DFT results

* TaRh2Al (I4/mmm), (100) surface, 10.1 Å film: LDA near-Fermi-level density of states (DOS, window half-width ≈ 0.2 eV) 0.644 states/eV per atom
* trigonal Mg₄Rh₂Ag₃ (P3̄m1), (101̄0) facet, film 7.7 angstroms in thickness: r²SCAN near-Fermi-level density of states (DOS, window half-width ≈ 0.2 eV) 0.413 states/eV per atom
* orthorhombic Ra₂AuO₃ (Immm), (001) facet, film 20.1 angstroms in thickness: MGGAC near-Fermi-level density of states (DOS, window half-width ≈ 0.2 eV) 0.073 states/eV per atom
* rhombohedral TaW₂Mo₂ (R3̄m): HSE06 near-Fermi-level density of states (DOS, window half-width ≈ 0.2 eV) 0.348 states/eV per atom
* HfZr2Ag (P4/mmm): vdW-DF-cx near-Fermi-level density of states (DOS, window half-width ≈ 0.2 eV) 0.778 states/eV per atom
* tetragonal Y₄NbN₅ (I4), (110) facet, film 15.8 angstroms in thickness: MS-PBEl near-Fermi-level density of states (DOS, window half-width ≈ 0.2 eV) 0.337 states/eV per atom
* MgZrAl, slab cut parallel to the (101̄0) plane, roughly 14 angstroms thick, using the ordered phase's crystallographic axes, outermost aluminum atoms replaced by silicon: HISS (remark: doubtful: the average over energy may be far from the value at the Fermi level itself, and can even change the other way) near-Fermi-level density of states (DOS, window half-width ≈ 0.2 eV) 0.421 states/eV per atom
* monoclinic NiAu₂Sn₄ (C2/m), (110) facet, film 7.7 angstroms in thickness: GGA-PBEsol near-Fermi-level density of states (DOS, window half-width ≈ 0.2 eV) 0.497 states/eV per atom
* tetragonal ordered Hf₀.₅Ti₀.₅Ag (P4mm), (110) facet, film 9.4 angstroms in thickness: HSE06 near-Fermi-level density of states (DOS, window half-width ≈ 0.2 eV) 0.526 states/eV per atom
* orthorhombic Ba₃Al₂GeSi (Imm2), (010) facet, film 12.5 angstroms in thickness: r²SCAN near-Fermi-level density of states (DOS, window half-width ≈ 0.2 eV) 0.588 states/eV per atom
* tetragonal Y₅Ag (P4/mmm), (110) facet, film 10.0 angstroms in thickness: r²SCAN+D3(BJ)+SOC near-Fermi-level density of states (DOS, window half-width ≈ 0.2 eV) 1.674 states/eV per atom
* monoclinic La₄Pd₂Ag₅ (P2/m), (100) facet, film 14.8 angstroms in thickness: GGA-PBEsol near-Fermi-level density of states (DOS, window half-width ≈ 0.2 eV) 0.798 states/eV per atom
* tetragonal Ti₂NiAu (P4mm): HISS near-Fermi-level density of states (DOS, window half-width ≈ 0.2 eV) 0.462 states/eV per atom, mean Fermi velocity ⟨v_F⟩ 4.233 10⁵ m/s
* MnCu4S5 (I-4), (100) surface, 8.1 Å film: vdW-DF2 near-Fermi-level density of states (DOS, window half-width ≈ 0.2 eV) 0.339 states/eV per atom, spin polarization near E_F 59.87 %, maximum atom-resolved spin moment 1.430 Bohr magnetons
* Pd₂Ga₂Al, slab cut parallel to the (101̄0) plane, roughly 11 angstroms thick, using the ordered phase's crystallographic axes, outermost gallium atoms replaced by tin: GGA-PBEsol near-Fermi-level density of states (DOS, window half-width ≈ 0.2 eV) 0.420 states/eV per atom
* trigonal TiNbCAs (P3̄m1), (112̄0) facet, film 8.1 angstroms in thickness: r²SCAN near-Fermi-level density of states (DOS, window half-width ≈ 0.2 eV) 0.340 states/eV per atom
* ScPt₂In, slab cut parallel to the (110) plane, ~7 Å thick, outermost In replaced by Cd: LDA near-Fermi-level density of states (DOS, window half-width ≈ 0.2 eV) 0.420 states/eV per atom
* rhombohedral BaAu₆Ge (R3̄m): r²SCAN+D3(BJ)-ATM near-Fermi-level density of states (DOS, window half-width ≈ 0.2 eV) 0.318 states/eV per atom
* tetragonal RuCoCu₂ (P4/mmm), (110) facet, film 7.1 angstroms in thickness: HSE06 near-Fermi-level density of states (DOS, window half-width ≈ 0.2 eV) 0.340 states/eV per atom, spin polarization near E_F -37.14 %, maximum atom-resolved spin moment 2.235 Bohr magnetons
* monoclinic Sr₃Au₂Ga₄ (C2/m), (001) facet, film 16.9 angstroms in thickness: HSE06 near-Fermi-level density of states (DOS, window half-width ≈ 0.2 eV) 0.401 states/eV per atom
* orthorhombic KGa (Pnma), (001) facet, film 12.7 angstroms in thickness: r²SCAN (remark: doubtful) near-Fermi-level density of states (DOS, window half-width ≈ 0.2 eV) 0.487 states/eV per atom
* hexagonal BaPdIn (P6̄2m), (101̄0) facet, film 6.7 angstroms in thickness: r²SCAN+D3(BJ) (remark: doubtful) near-Fermi-level density of states (DOS, window half-width ≈ 0.2 eV) 0.569 states/eV per atom
* orthorhombic Sr₂InAs₂ (Cmc2₁), (100) facet, film 6.5 angstroms in thickness: GGA-PBEsol near-Fermi-level density of states (DOS, window half-width ≈ 0.2 eV) 0.306 states/eV per atom
* Hf2Au3Cu (P4mm), (110) surface, 4.9 Å film: GGA-PBEsol (remark: doubtful) near-Fermi-level density of states (DOS, window half-width ≈ 0.2 eV) 0.372 states/eV per atom